Simulation summary

According to DD-PBE0, Al₂SeS [P3m1, no. 156] has a calculated direct band gap of 3.498 eV.
According to PBEsol, Ca5B3O9F [Cm] (-0.75% uniaxial strain along [010]) has a calculated direct band gap of 4.288 eV.
At the HSE06 level, Sr2Ag2AsPO8 [Amm2] shows a volume per atom of 14.8 Å^3/atom.
At the LDA level, AgGeSiP₃ [Cm, no. 8] (remark: doubtful: it includes the strain energy of another functional's geometry) shows a ΔH_f of -0.06 eV atom⁻¹.
According to vdW-DF-C09, Ag₂LiInBr₂Cl₄ [P1, no. 1] has a volume per atom of 23.5 Å^3/atom.
At the PBEsol level, BiCuSeTe [R-3m, no. 166] (remark: without LO-TO splitting) shows a highest-frequency Γ mode without LO–TO splitting of 170 cm⁻¹.
According to MEAM (force field), V₂Ni [Fmmm, no. 69] (remark: doubtful: it relaxed to a cell whose proportions differ from the given one's by over 8%; without LO-TO splitting) has a highest-frequency Γ mode without LO–TO splitting of 333 cm⁻¹.
In experiments on HfO2 (PbCl2 type, Pnma), the bulk modulus is 340 GPa. At the PBEsol level, t-hafnium oxide shows a B_0 of 207 GPa.
At the PET-MAD-S 1.6 (machine-learned potential) level, PbFCl-type lanthanum fluoride selenide shows a B_0 of 81 GPa.
At the HSE06 level, YInS₂ [P6₃/mmc, no. 194] shows a ρ_calc of 4.320 g/cm3, a mean NN distance of 2.863 Å, a lattice parameter a of 3.973 Å, a lattice parameter c of 15.06 Å and an average distance from the Y site to its 6 nearest neighbors of 2.744 Å.
According to HSE06, Tl₄SbBi₃ [P-43m, no. 215] has a B_0 of 32 GPa.
According to HSE03+SOC, Au₆LiAg [Cmmm, no. 65] (under uniaxial strain of +1.5% in the [010] direction) has a calculated bandgap energy of 0.00 eV.